First-principles data

Formula & Space group & Case & Theory & Remark & Highest zone-center phonon [cm-1] \\
\hline
Sn2PtS3Se3 & Cm & -1% biaxial strain in the (001) plane & rVV10 & without LO-TO splitting & 305 \\
Hg$_4$SSe$_2$Te & Pmm2 & with the lattice vectors of Cd$_4$SSe$_2$Te & MACE-MPA-0 (machine-learned potential) & without LO-TO splitting & 212 \\
CsRbLi$_2$Se$_2$ & P4mm & - & DFT-PBEsol & without LO-TO splitting & 352 \\
Na$_2$Li$_2$SnO$_4$ & C2/m & - & DFT-r2SCAN & without LO-TO splitting & 606 \\
Ga$_4$P$_2$AsSb & P3m1 & -2% [1$\bar{1}$00] uniaxial strain & PET-OMat-S (machine-learned potential) & without LO-TO splitting & 343 \\
W2Co2TiHf & Imm2 & - & DFT-PBEsol & without LO-TO splitting & 316 \\
NbTi$_3$Ge$_2$ & I4mm & - & PET-OMAD-S (machine-learned potential) & without LO-TO splitting & 341 \\
Y$_3$Au$_2$In & P4/mmm & - & DFT-HSE06 & without LO-TO splitting & 170 \\